DFT results

* Au1 In2 Pd1 (No. 164), -1.5% (0001) biaxial strain: PET-OMat-S (machine-learned potential) E_strain 3.237 meV atom⁻¹, mean in-plane stress σ_∥ (positive = tensile) -1.554 GPa